DFT results

According to RPBE on rescaled PBEsol geometries, the solute Mn on the (111) surface of Rh (rhodium) (space group Fm3̄m) (Mn adatom attached to the close-packed B-type step (triangular microfacet) of unreconstructed vicinal (332), terrace width 12.3 Å, one Mn per 8.0 Å of step) has a magnetic moment on the Mn atom of 4.0 μ_B.

At the PBEsol on r2SCAN geometries level, vacancy-mediated migration of Mn in VN (vanadium nitride) (space group P6̄m2) (substituting for V, as a complex with a vacant V site) shows a magnetic moment of the manganese atom in the minimum-energy configuration of 1.67 μ_B.